Calculated properties

According to r2SCAN with independent particles and HSE06's gap, at 589 nm, scandium metaphosphate (Cc) has a birefringence at 589 nm, if that lies below the direct gap of 0.017 and a refractive index at 589 nm, if that lies below the direct gap of 1.60.